Simulation summary

Compound & Symmetry & System & Theory & Remark & Result \\
\hline
HgInGa4Se8 & P-42m & +1% biaxial strain in the (001) plane & HSE06 & - & density of states within about 0.4 eV of the Fermi level 0.221 states/eV per atom \\
NaCuCoTeSe & P3m1 & - & r2SCAN & - & density of states within about 0.4 eV of the Fermi level 0.444 states/eV per atom; spin polarisation near the Fermi level -35.52 %; largest spin moment on one atom 2.232 μB \\
ordered IrRh$_{2}$Al$_{1.5}$Ga$_{1.5}$ & No. 47 & +2.4% strain applied along the [100] axis & vdW-DF-C09 & doubtful: the average over energy may be far from the value at the Fermi level itself, and can even change the other way & density of states within about 0.4 eV of the Fermi level 0.343 states/eV per atom \\
Hf$_{3}$V$_{4}$N$_{7}$ & No. 12 & cell parameters taken from Hf$_{3}$Nb$_{4}$N$_{7}$ & PBEsol & - & density of states within about 0.4 eV of the Fermi level 0.382 states/eV per atom; shear modulus (Hill average) 109.2 GPa; Young's modulus (Hill average) 263.5 GPa; Poisson's ratio (Hill average) 0.206; longitudinal speed of sound in a polycrystal 5.708 km/s; transverse speed of sound in a polycrystal 3.474 km/s \\